GaNbO4 (space group F-43m, no. 216); r²SCAN; formation energy per atom -2.5 eV per atom
In4NPSb2 (space group I-4, no. 82); SG4; calculated VBM–CBM gap 0.0 eV
NaAgC2 (space group P4/mmm, no. 123); HSE; calculated VBM–CBM gap 2.2 eV
wurtzite MgSe (space group P63mc); GGA-PBEsol; static k value 7
Y2AlInI8 (space group P-1, no. 2); rVV10; reciprocal of the direction-averaged inverse hole effective mass 0.427 mₑ; modulus of rigidity (Hill average) 7.52 GPa; Young's modulus (Voigt–Reuss–Hill average) 19.21 GPa; highest phonon frequency at q = 0 for the cell used in the calculation 176.2 1/cm; alloy formation enthalpy from the C2/m parent compounds YAlI4 and YInI4 1.932 meV/atom; ν_VRH 0.277
AgGa3As2Se2 (space group P-4m2), +1.2% biaxial strain in the (110) plane; GGA-PBEsol; elastic strain energy 1.606 meV/atom; avg. in-plane stress (+ = tension) 0.931 GPa
LaHgHfAs3 (space group P21/m); r²SCAN; N(E) within ~0.4 eV of E_F 0.223 states/eV per atom; highest phonon frequency at q = 0 for the cell used in the calculation 220.9 1/cm
SbAlB2P4 (space group Pm, no. 6), at the lattice parameters of GaAlB2P4; GGA-PBEsol (remark: without LO-TO splitting); highest phonon wavenumber at q = 0 (without LO–TO splitting) 713 1/cm